Simulation summary

## amorphous Ga-Zn oxide (Ga:Zn = 1:5), O atom (bonded to 2 Ga and 1 Zn; 2.43 Å from the defect) at interstitial H (charge -1; as a hydroxyl; nearest metals Ga at 2.4 Å, Zn at 2.4 Å, Zn at 2.8 Å, Zn at 3.0 Å and Zn at 3.1 Å)
DFT (r2SCAN) results
remark: not checked against measurements; a learned potential made the glass; metals trap two of the electrons, and in HSE06 such forms are almost never as stable as charge +1; includes a lasting rearrangement of the glass; without the cell's charged background, about 0.2 eV higher per unit of positive charge; with the core hole its sign may differ
O 1s binding energy shift in the initial-state approximation, relative to the O mean in the pristine film: -0.20 eV
ΔEB(O 1s, initial state) with respect to the same site in the defect-free cell: -0.21 eV

## gaseous In(NH2)3, name: triamidoindium
binary-encounter-Bethe (BEB) theory on G0W0 levels//ωB97X-D3(BJ) results
remark: not checked against measurements
position of the maximum in the electron ionisation cross-section: 78 eV

## uncoated MgO(100) substrate, ordered monolayer of the alcohol C12H26O (R-OH → RO* + H*, R = dodecyl, H* on a surface anion), molecular coverage 4.55 nm⁻², 2 per periodic cell
rev-vdW-DF2 results
remark: this kind of calculation missed its lab check; such changes were mostly too negative; protons moved, so the layer isn't quite the equation's product
ΔΦ (vacuum level shift, no band bending): 0.03 eV

## Mo2C [Pbcn], dissolved Nb, rich limits set by the pure elements or spontaneous vacancies, ignoring other compounds
optB86b-vdW on r²SCAN geometries results
remark: the same calculation in r2SCAN missed its lab check
activation energy for Mo-vacancy-mediated diffusion at equilibrium under Mo-rich conditions, referenced to the most stable site: 5.33 eV
equilibrium Ea for Mo-vacancy-assisted diffusion from the ground-state site, C-rich: 5.05 eV

## a-SiOₓ, x = 1.5, with a single Ti interstitial, q = +3, midgap Fermi level, mean over the most stable site in each supercell
r²SCAN+rVV10 on r²SCAN geometries results
remark: not checked against measurements; the glass is a bond-switching model; the glass settled further in some cells
solution energy with bulk titanium as the reference state: 5.39 eV
solution energy relative to an isolated Ti atom: 0.51 eV

## low quartz (silica), zirconium-hydrogen pair (Zr_Si–H_i), most favourable atomic arrangement for each defect charge
hybrid DFT (HSE06) results
remark: not checked against measurements
relaxation volume for q = +1, EF at the VBM: 19.4 Å³
relaxation volume at charge +1, Fermi level at the bottom of the conduction band: 36.2 Å³
rate of change of the formation energy with equibiaxial tensile strain in (001), charge +1, Fermi level at the top of the valence band: -70 meV/%
lowest slope of formation energy vs. tensile strain among defect orientations, uniaxial stress along [100], charge +1, Fermi level at the valence band maximum: -73 meV/%
formation energy change per unit tensile strain under [100] uniaxial stress, highest value over orientations, q = +1, EF at the valence band maximum: 14 meV/%

## shorted capacitor of polar (Pca21) Hf0.5Zr0.5O2 (001) on Ti-ended TiN(111) and under Mo(110), 8 cation planes thick, ordered alloy, rock-salt TiN and bcc Mo strained to fit the film, abrupt single-domain model, polarization counted from cubic fluorite, polarized away from the top interface
RPBE on r²SCAN+rVV10 geometries results
remark: the same calculation in HSE06 missed its lab check; the film became distorted at an interface
electron barrier height for polarization directed away from the interface: 1.32 eV
electron injection barrier at the electrode to which the polarization points: 0.32 eV
hole barrier Φh at the interface with negative bound polarization charge: 2.79 eV
hole injection barrier at the electrode to which the polarization points: 3.79 eV

## indium-doped wurtzite ZnO (8.33% of the cation sites) with 4.17% compensating cation vacancies, relaxed lattice parameters and positions (zero stress), one Zn42In4O48 SQS, no configurational averaging
hybrid DFT (HSE06) results
remark: this method missed its lab check
theoretical bandgap (counting any defect levels): 2.28 eV

## wurtzite AlN [P63mc], Zn on Al's site next to a vacancy of N, charge -1, spin 1/2, about Cs symmetry, nucleus: Zn with 3 N at 2.03 to 2.09 Å, part of the defect, 2.86 Å from the atom with the most spin
hybrid DFT (HSE06) results
remark: the isotropic part lacks core polarization
zinc-67 hyperfine interaction along the principal axis of weakest coupling: 57.8 MHz
⁶⁷Zn HFC tensor eigenvalue of intermediate magnitude: 58.2 MHz
⁶⁷Zn principal hyperfine coupling constant (largest in magnitude): 71.7 MHz

## a-HfO2 on a-InGa3Zn2O8, O atom (bonded to 1 H at 1.00 Å, 1 Ga at 1.81 Å and 1 In at 2.16 Å; bonded to the added H; 3.6 Å into the amorphous InGa3Zn2O8 from the interface) at N on O's site with added H (charge 0; 4.9 Å into the amorphous InGa3Zn2O8 from the interface) in a stack
PBEsol ΔSCF on HSE06 geometries results
remark: atoms' shifts narrowly missed their lab check; one small model of the interface; includes a wider rearrangement of the stack
O 1s core-level shift with respect to the mean binding energy in the interior of a-InGa3Zn2O8 without the defect: 0.48 eV
initial-state term of the O 1s XPS chemical shift, measured from the mean peak position within the amorphous InGa3Zn2O8 layer of the model without the defect: -0.22 eV
core-hole relaxation contribution to the O 1s chemical shift vs. the defect-free a-InGa3Zn2O8 interior average: 0.70 eV

## hydrolytic cleavage of the silicon–nitrogen bond of the SiBN model compound SiF3-NHBH2 facilitated by aqueous H3PO4, 3 additional explicit water molecules, 1 M etchant, associative mechanism
LC-ωPBE-D3(BJ)/SMD//B3LYP-D4 results
remark: this method missed its lab check; no saddle was found, so a constrained structure stands in for it
relative Gibbs energy of TS1 (Si-O formation, 25 °C, separated reactants taken as zero): 50.9 kJ/mol

## (110) ZnF2, reaction Zn* + 2 F* + 2 Htfac(g) → Zn vacancy + Zn(tfac)2(g) + 2 HF(g) (tfac = trifluoroacetylacetonate) at a top Zn atom (originally bonded to 5 F), surface unit cell of 1.65 nm²
r²SCAN+rVV10 results
remark: this method missed its lab check on which materials etch
overall reaction energy per removed atom: 2.86 eV

## monoclinic hafnia [P21/c], scandium-hydrogen pair (Sc_Hf–H_i), charge +1, spin 1/2, about C1 symmetry, nucleus: O with 3 Hf at 2.05 to 2.13 Å, 2.72 Å from the atom with the most spin
PBEsol on HSE06 geometries results
isotropic part of the ¹⁷O hyperfine tensor: -3.94 MHz
anisotropic ¹⁷O hyperfine coupling constant b (A∥ = a + 2b): -11.3 MHz
¹⁷O NQCC: 0.92 MHz
spin density integrated over the atom's Voronoi cell: 0.072 electrons

## wurtzite ZnO [P63mc], Cu on Zn's site next to Si on Zn's site, charge +1, C1 symmetry, local vibrational mode: the 2nd highest of 6
PBEsol at r²SCAN's lattice results
remark: its lab check passed, but had no case like this
wave number within the harmonic approximation: 793 cm^-1

## gas-phase oxygen atom transfer reaction IrCl3 + N2O → IrOCl3 + N2
PW6B95-D3(BJ)//ωB97X-D3(BJ) results
remark: the same calculation in ωB97M-V missed its lab check on activation energies; strong spin-orbit coupling is left out; a far lower saddle may exist
singlet TS enthalpy relative to isolated reactants (T = 298 K): 86.6 kJ/mol

## MoN (molybdenum mononitride) [Pnma], indium atom occupying a nitrogen lattice site, Δμi ≤ 0 and vacancy E_f ≥ 0 as the only bounds on the rich limits, no limits from other compounds
optB86b-vdW on r²SCAN geometries results
remark: not checked against measurements; the perfect host can distort, which makes this less sure
heat of solution of bulk indium at the Mo-rich limit: 7.95 eV
heat of solution of bulk indium at the N-rich limit: 9.03 eV